Calculated properties

| crystal | space group | system | theory | remark | result | experiment |
|---|---|---|---|---|---|---|
| hexagonal Fe6CSi2 | P-62m, hexagonal | - | PBEsol | - | average DOS within approximately ±0.4 eV of the Fermi level 0.833 states/eV per atom; spin polarization ratio near the Fermi energy -50.75 %; maximum local spin moment 2.069 μ_B | - |
| rock-salt PbTe | - | lutetium replacing lead (Lu_{Pb}), 1 in 16 | r2SCAN | - | unit cell dimension a 6.520 Å; average bond length at the dopant site (6 nearest neighbors) 3.099 Å; relative change in volume per atom -0.726 % | - |
| cubic Pd2AgSn | Fm-3m, cubic | - | PET-MAD-S 1.6 (machine-learned potential) | - | G_Hill 23.13 GPa; isotropic Young's modulus in the Voigt–Reuss–Hill (VRH) scheme 65.44 GPa; C11 132.8 GPa; C12 124.6 GPa; C44 59.01 GPa; isotropic Poisson ratio (VRH) 0.414 | - |
| rock-salt MnN | Fm-3m | - | LDA | not the ground state | average DOS within approximately ±0.4 eV of the Fermi level 0.717 states/eV per atom; spin polarization ratio near the Fermi energy -7.03 %; maximum local spin moment 2.772 μ_B | MnN (θ, tetragonally distorted rocksalt, I4/mmm): ordered moment = 3.3 μB (for Mn, 298 K, neutron powder diffraction) |
| anti-CdI2-type Ti2O | P-3m1, trigonal | niobium replacing titanium (Nb_{Ti}), 1 in 18 | PBEsol | - | substitution energy 1.08 eV | - |
| orthorhombic Cr3CN | Cmcm, orthorhombic | - | PET-OMat-S (machine-learned potential) | - | G_Hill 130.3 GPa; isotropic Young's modulus in the Voigt–Reuss–Hill (VRH) scheme 341.6 GPa; isotropic Poisson ratio (VRH) 0.310; longitudinal wave speed c_L in a polycrystal 8.308 km/s; isotropic aggregate V_S 4.358 km/s; θ_D from elastic constants 702.7 K | - |
| tetragonal NiSi2 | I4/mmm, tetragonal | neutral silicon monovacancy (V_{Si}), under -0.75% of biaxial strain in the (001) plane, 24-atom cell | PBEsol | - | mean outward relaxation of the nearest neighbours around the defect 0.049 Å; maximum atomic displacement in the host lattice 0.068 Å | - |
| orthorhombic MgNiO2 | Pmmm, orthorhombic | fluorine replacing oxygen (F_{O}) (next to 4 Mg and 2 Ni), 1 in 24 | DD-RSH-CAM | doubtful: the moment doesn't fit the electron count, so bands are partly filled on this k-mesh | computed largest gap near E_F 3.171 eV; computed energy gap between occupied and unoccupied states 0.000 eV; total magnetization of the cell 0.750 μ_B; maximum local spin moment 1.819 μ_B | - |
| rhombohedral La2Rh3Ge | R-3m, rhombohedral | neutral lanthanum-on-rhodium antisite defect (La_{Rh}), 24-atom cell | PBEsol | - | average DOS within approximately ±0.4 eV of the Fermi level 0.599 states/eV per atom | - |
| WCoGe | P-62m | (10-10) surface, 10.4 Å film | PBEsol | doubtful: the cells may differ in a second way, such as a distortion that only some of them made, so their differences needn't come from the stated change | work function 4.34 eV | - |
| trigonal Mg14AlSn | P312, trigonal | neutral magnesium monovacancy (V_{Mg}) (next to 2 Al and 10 Mg), 48-atom cell | HSE06 | - | average DOS within approximately ±0.4 eV of the Fermi level 0.388 states/eV per atom | - |
| Mg2In7 | P-31m | (10-11) surface, 8.4 Å film | HSE06 | - | computed bandgap energy 0.00 eV | - |
| (100) tetragonal SrFeRhAs2 surface | I-4m2, tetragonal | 6.0 Å film | r2SCAN+rVV10 | - | average DOS within approximately ±0.2 eV of the Fermi level 0.393 states/eV per atom; spin polarization ratio near the Fermi energy -2.55 %; maximum local spin moment 2.672 μ_B | - |
| RuRh2Pt | I4/mmm | (100) surface, 7.6 Å film | r2SCAN | - | average DOS within approximately ±0.2 eV of the Fermi level 1.650 states/eV per atom | - |
| α-BaCu2S2 | - | neutral sulfur monovacancy (V_{S}) (site 2 of 2), 40-atom cell | r2SCAN0 | - | computed largest gap near E_F 2.171 eV; computed energy gap between occupied and unoccupied states 2.171 eV | undoped BaCu2S2 (α, Pnma): band gap = 2.3 eV |
| ScTi2N3 | Immm | (010) surface, 8.6 Å film | PET-MAD-S 1.6 (machine-learned potential) | - | surface energy per unit area 1.40 J m⁻² | - |
| LaYSi2 | Amm2 | - | HSE06 | - | volume per atom 23.7 Å³/atom | - |
| monoclinic TiMoSe4 | Cm, monoclinic | atomically thin sheet, 3 layers | rVV10 | - | energy of cleavage 0.51 J m⁻² | - |
| Ti2ZrNi4Si4 | Immm | - | PBEsol | - | θ_D from elastic constants 603.4 K | - |
| trigonal Co2Ga2Sn | P-3m1, trigonal | - | LDA | - | formation enthalpy -0.21 eV/atom | - |
| Sb2Ga2O4SeS | I4mm | - | GAM | - | volume per atom 17.2 Å³/atom | - |
| tetragonal Li2ClBr | P-4m2, tetragonal | neutral chlorine monovacancy (V_{Cl}), 32-atom cell | r2SCAN | - | total magnetization of the cell 0.999 μ_B; maximum local spin moment 0.007 μ_B | - |
| monoclinic Zr4Pd3PtGe4 | Pm, monoclinic | - | r2SCAN | - | density ρ 9.448 g/cm³; nearest-neighbor distance averaged over all atoms 2.622 Å; unit cell dimension a 6.704 Å; lattice parameter b 3.970 Å; lattice parameter c 7.724 Å; ∠(a, c) of the conventional cell 90.21 deg | - |
| L12 TiPd3 | - | platinum replacing palladium (Pt_{Pd}), 8.33% Pt | SOGGA | - | average DOS within approximately ±0.4 eV of the Fermi level 0.862 states/eV per atom | - |